Computed values

- trigonal Ge3TeSe2 (P3m1), self-localized electron: r2SCAN+rVV10 (remark: no self-trapped carrier was found) trapping energy 0.00 eV
- monoclinic BiNbO4 (C2/c), (100) facet, top layer a half-occupied layer of Bi, then O: r2SCAN meta-GGA tensile surface stress averaged over directions -1.6 N/m
- wurtzite-stannite Cu2HgSiSe4, Hg vacancy (V(Hg)), at the allowed chemical potentials that minimize its formation energy: r2SCAN with HSE06 band edges (remark: further charges may be stable) formation energy with Fermi level at valence band top (charge 0) 1.77 eV, formation energy with Fermi level at valence band top (charge -1) 1.81 eV, formation energy with Fermi level at valence band top (charge -2) 1.96 eV
- I-Cu2WS4, Ta-for-W substitution (Ta(W)), at the allowed chemical potentials that minimize its formation energy: r2SCAN+rVV10 with HSE06 band edges (remark: further charges may be stable) formation energy with Fermi level at valence band top (charge +1) 1.32 eV, formation energy with Fermi level at valence band top (charge -1) 1.38 eV